Simulation summary

Crystal  Case  Functional  Remark  Bond length between adsorbate F and surface Ir [Å]  Vertical distance above the highest heavy atom of the adsorbate-free surface [Å]
Ir(111) with one fcc-bound O atom per four top-layer Ir atoms (2×2 periodicity)  F atom (bonded to Ir of the surface) of reacted CF (split into CO (with O from the slab, on Ir) and F (on Ir)), coverage 0.98 per nm²  r2SCAN+rVV10  other products may be lower  1.96  0.7